Calculations on an O vacancy near the interface of a-Al₂O₃ on In₂O₃(001) in the bixbyite (Ia-3) structure (distance to interface 2 = 1.1 Å, in a-Al₂O₃, nearest neighbors 3 × Al, 1 × In) with DFT-r2SCAN (remark: one site in one model; one charge is only metastable; a nearby site is lower; a lower state of another sort isn't counted; not converged with the cell's size; a lower structure may be missing; the same calculation in HSE06 missed its lab check) yield a position of the +2/0 defect level above the bixbyite In₂O₃ valence band maximum of 3.01 eV.
With B3LYP-D4/C-PCM with no outer waters, we obtain for the aqueous [Hg(C₁₀H₁₂N₂O₈)(H₂O)]²⁻ ion (distorted capped trigonal prismatic, singlet, ligand bound by 2 amine N and 4 carboxyl O; ligand, in any protonation state: ethylenediaminetetraacetate) a min. Hg–O bond length (ligand carboxyl O) of 2.370 Å, a Hg–O(ligand carboxyl) bond length (max.) of 2.652 Å, a Hg–N_amine bond distance of 2.442 Å and a d(Hg–OH2) of 2.662 Å.
With DFT-r2SCAN, we obtain for C_{As}–v_{B} in c-boron arsenide (charge 0, C3v symmetry, local vibrational mode: the 4th highest of 5, in a phonon gap) (remark: its lab check passed, but had no case like this; a nearby empty level may soften the modes too much; another spin is lower in r2SCAN) a ¹²C→¹³C isotope shift of the harmonic frequency for the defect's C atom of -8.9 1/cm.
With ωB97M-V/SMD//B3LYP-D4, we obtain for the wet-etch step in which HF, with H₃O⁺ present, breaks the Si-Si bond of SiH₂-Si on an edge of a ten-atom silicon cluster terminated by H (cluster model of the (100) Si face), in aqueous solution (3 more waters included explicitly, 1 mol dm⁻³ etchant with its components already associated, proceeds directly with no adduct) (remark: this method missed its lab check) a gas-phase electronic contribution to ΔG‡ at 25 °C of 123.5 kJ mol⁻¹, a solvation contribution to the Gibbs free energy of activation (implicit solvent, 25 °C) of -53.4 kJ mol⁻¹, a ΔZPE‡ at 25 °C of 3.9 kJ mol⁻¹, a thermal enthalpy correction to ΔG‡ (excluding ZPE) at 25 °C of 1.5 kJ mol⁻¹ and an entropic barrier −TΔS‡ at 25 °C of 53.5 kJ mol⁻¹.
With scalar-relativistic CCSD(T), we obtain for the isolated neutral Ru–Tl diatomic system (lowest state found, impact parameter b = 0, vs. E_cm) (remark: not checked against measurements) a distance of closest approach at 300 eV of 0.992 Å and a distance of closest approach at 1000 eV of 0.747 Å.
With PBEsol on HSE06 geometries, we obtain for an O vacancy (charge +2; 2.7 Å into the amorphous HfO2 from the interface; nearest its centre are O at 1.0 Å, Hf at 2.2 Å and Hf at 2.3 Å) in a stack of HfO₂/Si(001) (remark: atoms' shifts narrowly missed their lab check; one small model of the interface; includes a wider rearrangement of the stack; atoms move off their sites) an initial-state O 1s binding energy shift due to the defect, for a single atom 3.2 Å from the defect centre of 0.35 eV, an initial-state Hf 4f binding energy shift due to the defect, for a single atom 3.4 Å from the defect centre of 0.49 eV, an initial-state O 1s binding energy shift due to the defect, for a single atom 3.5 Å from the defect centre of 0.03 eV, an initial-state Si 2p binding energy shift due to the defect, for a single atom 3.5 Å from the defect centre of 0.22 eV and an initial-state O 1s binding energy shift due to the defect, for a single atom 3.7 Å from the defect centre of 0.19 eV.
Calculations on the point defect Hg_{Sn} in tetragonal rutile tin dioxide (charge -1, spin 1/2, about C2h symmetry, nucleus: O with 2 Sn at 2.03 Å and 1 Hg at 2.14 Å, 2.14 Å from the atom with the most spin, mean of 2 alike) with DFT-HSE06 yield a smallest-magnitude principal value of the ¹⁷O hyperfine tensor of -46.0 MHz, a ¹⁷O principal hyperfine coupling constant (middle by magnitude) of -47.0 MHz, a largest-magnitude principal value of the ¹⁷O hyperfine tensor of -124 MHz and a core spin-polarisation contribution to A_iso(¹⁷O) of 21.4 MHz.
With TASK, we obtain for N_O-H complex near the a-SiO₂/a-InGaZnO₄ interface (1.1 Å into the a-InGaZnO₄ from interface 2) (remark: one site in one model; one charge is only metastable; the glass itself may hold the carrier; the same calculation in HSE06 missed its lab check) a (+1/0) charge transition level above the VBM of amorphous InGaZnO₄ of -0.72 eV.
With r2SCAN+rVV10, we obtain for layered hexagonal GaN co-doped with 8.33 cat% Mg and 8.33 cat% Zr, held flat (+2% biaxial strain relative to the wurtzite phase's (0001) plane, one Ga₄₀Mg₄Zr₄N₄₈ SQS cell) (remark: not checked against measurements) a ΔE relative to the wurtzite film of 339.2 meV per formula unit.
Calculations on a Ga atom (bonded to 4 O at 1.87 to 1.93 Å) in amorphous Ga₂O₃ (a-Ga₂O₃) (pristine structure from quench run 6) with r2SCAN with semicore states (remark: such values missed their lab check; a learned potential made the glass) yield a ⁷¹Ga quadrupolar coupling constant C_Q of -23.7 MHz.
With DFT-PBEsol, we obtain for the band of the bend of SiH bonded to three Si (8 modes per cell) at the reacting site after the step Si-H* + MoOCl4 → Si-MoOCl3* + HCl on H-passivated Si(100)-2×1 surface made up of H–Si–Si–H dimers (1.2 nm² per periodic cell) (remark: not checked against measurements; the product may have lower forms) an IR intensity per cell with the field normal to the surface of 0.2 km/mol.
Calculations on an O atom (bonded to 2 In and 1 Ga; 2.91 Å from the defect) at interstitial H (charge -1; as H on metal; nearest metals Ga at 1.6 Å, In at 2.3 Å, Zn at 2.7 Å, In at 2.8 Å and In at 3.3 Å) in amorphous phase of In-Ga-Zn-O with 3:2:1 cation stoichiometry with DFT-r2SCAN (remark: such values missed their lab check; a learned potential made the glass; usually not the lowest form at this charge; the sign means little, as η is near 1) yield a ¹⁷O QCC (C_Q) of 4.73 MHz and an electric-field-gradient (EFG) asymmetry η of 0.94.
Calculations on an O atom (bonded to 2 Ga and 1 Zn; 3.37 Å from the defect) at interstitial H (charge -1; as a hydroxyl; nearest metals Ga at 2.3 Å, Zn at 2.4 Å, Zn at 2.5 Å, Zn at 2.6 Å and In at 2.6 Å) in amorphous InGaZnO4 (cooled at 3 K/ps) with LAK on r2SCAN geometries (remark: such values missed their lab check; a learned potential made the glass; it may ionize in a larger cell; metals trap two of the electrons, and in HSE06 such forms are almost never as stable as charge +1) yield a ¹⁷O QCC (C_Q) of 4.30 MHz.
With r2SCAN+rVV10, we obtain for the etch step (*O)SiF3 + H2O(g) → *OH + SiF3(OH)(g) (H2O breaking the last Si-O back bond; once the site has reacted with 3 HF) on bare α-quartz SiO2(0001), closed by siloxane bridges (1.44 nm² cell) (remark: charges from the smooth valence density) a Bader charge of the reacting Si atom at the transition state of 3.29 e and a Bader charge of the reacting H atom at the transition state of 0.68 e.
Calculations on the first transition state in the aqueous cleavage of the Zr-O bond of Zr(OH)3-OSi(OH)3 (a cluster model of a silicate of Zr) by F⁻ (3 further explicit waters, etchant at 1 mol/L, a path on which the metal first binds the new group; at this point: Zr-F forms and Zr-O breaks) with ωB97M-V/SMD//B3LYP-D4 yield a WBI of the Zr–O bond to the leaving group of 0.66, an intrinsic atomic orbital partial charge on the central zirconium atom of 1.71 e, a leaving O atom charge (IAO) of -0.99 e and a Zr-F Wiberg bond order (forming bond) of 0.12.
With DFT-PBEsol, we obtain for cobalt (P6₃/mmc) (equitriaxial tensile stress state) (remark: past the first instability in PBEsol) an E_strain at 20% mean linear strain of 1445.8 meV/atom.
With HSE06 ΔSCF on r2SCAN+rVV10 geometries, we obtain for a Ti atom (in Br2Ti; bonded to 2 Br, and to 2 O of the surface) of the adsorbed product of the step O-H* + O-TiBr3* → (O)2TiBr2* + HBr (earlier: TiBr4 binds at O-H and loses Br as HBr) on hydroxylated anatase TiO₂(001) at a terminal OH coverage of 4.7 nm⁻² (surface coverage 0.78 nm⁻²) (remark: its lab check passed, but had no case like this; the real surface's full reconstruction is left out; the product may have lower forms; less sure for a transition metal in a compound) a Ti 2p3/2 relative binding energy (substrate line set to zero) of -0.86 eV.
Calculations on an O atom (bonded to 3 In and 1 Ga; 2.79 Å from the defect) at interstitial H (charge -1; as H on metal; nearest metals In at 1.8 Å, Ga at 2.3 Å, In at 2.9 Å, In at 2.9 Å and In at 3.7 Å) in amorphous phase of In-Ga-Zn-O with 10:1:1 cation stoichiometry with LAK on r2SCAN geometries (remark: such values missed their lab check; a learned potential made the glass; usually not the lowest form at this charge) yield a ¹⁷O QCC (C_Q) of 4.81 MHz.
With DFT-HSE06, we obtain for the point defect Cuᵢ in ordered Mg₀.₅Zn₀.₅O (Pmc2₁) (ordered alloy) (remark: a lower state may be missing; this method missed its lab check) a most positive stable charge state of 2 e and a lowest stable charge state of 0.00 e.
Calculations on Ca substitutional at the W site of freestanding single-layer 2H-WSe₂ with DFT-HSE06 (remark: such sites, shapes and spins missed their lab check) yield a Bader charge of the Ca atom in charge state -1 of 1.33 e, a d(Ca–Se) to the nearest neighbour at q = -2 of 2.72 Å and a Bader charge of the Ca atom in charge state -2 of 1.32 e.
With DFT-r2SCAN, we obtain for an In atom (bonded to 6 O; 2.99 Å from the defect) at interstitial H (charge -1; as H on metal; nearest metals Zn at 1.6 Å, In at 2.4 Å, Ga at 2.9 Å, In at 3.0 Å and In at 3.0 Å) in amorphous phase of In-Ga-Zn-O with 4:1:1 cation stoichiometry (remark: such values missed their lab check, which had only other elements; a learned potential made the glass; usually not the lowest form at this charge) a ¹¹⁵In nuclear quadrupole coupling constant (C_Q) of -67 MHz and an electric-field-gradient (EFG) asymmetry η of 0.60.
With HSE06 on r2SCAN geometries, we obtain for an O atom (bonded to 1 In, 1 Ga and 1 Zn; 3.85 Å from the defect) at interstitial H (charge +1; as a hydroxyl; nearest metals In at 2.6 Å, Zn at 2.7 Å, In at 2.8 Å, Zn at 2.9 Å and In at 3.0 Å) in amorphous phase of In-Ga-Zn-O with 1:2:1 cation stoichiometry (remark: such values missed their lab check; a learned potential made the glass) a ¹⁷O QCC (C_Q) of 4.71 MHz.
With B2GP-PLYP-D3(BJ)//ωB97X-D3(BJ), we obtain for the gas-phase dissociative ionization e⁻ + Ti(NMe2)3 → Ti(NMe2)2 + NMe2⁺ (rearranged) + 2 e⁻ (remark: not checked against measurements) a thermochemical reaction threshold ΔE(0 K) of 9.39 eV.
With TASK, we obtain for an As dangling bond (backed by one As, one Ga and one In) with added NH₂ near the interface of Al₂O₃ on As-terminated In₀.₅Ga₀.₅As(001) (in the In₀.₅Ga₀.₅As layer, 1.3 Å from its lower arsenic-terminated (001) boundary with Al₂O₃ (interface 2)) (remark: one site in one model; a metastable level in HSE06; a lower structure may be missing; the passivant also bonds to other atoms; the defect moves or rebonds away from this site; its depth differs with its charge; the same calculation in HSE06 missed its lab check) an E(0/-1) − E_V, with E_V of In₀.₅Ga₀.₅As of 0.60 eV and an E(-1/-2) − E_V, with E_V of In₀.₅Ga₀.₅As of 0.46 eV.